Computed values

[BEEF-vdW on rev-vdW-DF2 geometries] (-111) face of bare monoclinic HfO2, ordered monolayer of the carboxylic acid C13H23F3O2 (R-COOH → RCOO* + H*, R = 12,12,12-trifluorododecyl, H* on a surface anion), coverage 4.58 molecules nm⁻², 2 per surface cell (remark: not checked against measurements): reaction energy per molecule relative to the uncoated surface and gas-phase molecules (negative = favorable) = -1.98 eV
[BEEF-vdW on rev-vdW-DF2 geometries] pristine α-Al2O3(0001), ordered monolayer of the thiol C6HF5S (R-SH → RS* + H*, R = pentafluorophenyl, H* on a surface anion), coverage 2.04 molecules nm⁻², 2 per surface cell (remark: not checked against measurements; a surface atom has sunk, which raises the work function, and another form may be as low): reaction energy per molecule relative to the uncoated surface and gas-phase molecules (negative = favorable) = -1.82 eV
[optB88-vdW on rev-vdW-DF2 geometries] clean Cu(111) single-crystal surface, ordered monolayer of the carboxylic acid C13H10O2 (R-COOH → RCOO* + ½ H2, R = biphenyl-4-yl), coverage 4.55 molecules nm⁻², 2 per surface cell (remark: not checked against measurements): reaction energy per molecule relative to the uncoated surface and gas-phase molecules (negative = favorable) = -1.66 eV
[optB88-vdW on rev-vdW-DF2 geometries] clean W(110) single-crystal surface, ordered monolayer of the carboxylic acid C13H10O2 (R-COOH → RCOO* + ½ H2, R = biphenyl-4-yl), coverage 3.54 molecules nm⁻², 1 per surface cell (remark: not checked against measurements; a carboxylate has bent over, and binds through its carbon too): reaction energy per molecule relative to the uncoated surface and gas-phase molecules (negative = favorable) = -3.01 eV
[BEEF-vdW on rev-vdW-DF2 geometries] clean Mo(110) single-crystal surface, ordered monolayer of the carboxylic acid C5H10O2 (R-COOH → RCOO* + ½ H2, R = butyl), coverage 4.77 molecules nm⁻², 1 per surface cell (remark: not checked against measurements; a carboxylate has bent over, and binds through its carbon too): reaction energy per molecule relative to the uncoated surface and gas-phase molecules (negative = favorable) = -1.88 eV
[BEEF-vdW on rev-vdW-DF2 geometries] bare Ru(0001), ordered monolayer of the carboxylic acid C13H23F3O2 (R-COOH → RCOO* + ½ H2, R = 12,12,12-trifluorododecyl), 4.54 molecules per nm², 2 per cell (remark: not checked against measurements): reaction energy per molecule relative to the uncoated surface and gas-phase molecules (negative = favorable) = -1.82 eV, work function Φ of the uncoated substrate = 5.23 eV